DFT results

PBE+D3 run on GaLiSSe (Cm) finished: formation energy = -0.96 eV/atom
rev-vdW-DF2 run on Ge2SSe (P21/m), sheet, 2 layers finished: electron affinity = 3.71 eV
WC run on zinc-blende GeSi, Al dopant on a Si site, site fraction 1/16 finished: theoretical widest gap near the Fermi level = 0.415 eV, theoretical gap between filled and empty levels = 0.000 eV; vs expt.: Si0.5Ge0.5 (alloy, amorphous): optical gap = 1.43 eV (film, hydrogenated a-Si,Ge:H, about 50 at.% Ge, magnetron sputtered, Tauc plot)
PET-MAD-S 1.6 (machine-learned potential) run on AgAsBa (11-20) (P63/mmc), 6.8 Å slab finished: surface energy = 0.81 J/m2